According to r2SCAN, an O atom (bonded to 2 In and 2 Zn; 2.82 Å from the defect) at an O vacancy (charge 0; the missing O was bonded to 1 Ga and 3 Zn; nearest metals Ga at 1.6 Å, Zn at 1.7 Å, Zn at 2.5 Å, Zn at 2.6 Å and Zn at 3.7 Å) in underdense amorphous InGaZnO4 of density 5.24 g/cm³ (remark: not checked against measurements; a learned potential made the glass; with the core hole its sign may differ) has a ΔEB(O 1s, initial state) with respect to the pristine-film O average of 0.33 eV and an initial-state chemical shift of the O 1s XPS binding energy from the same atom's defect-free value of 0.15 eV.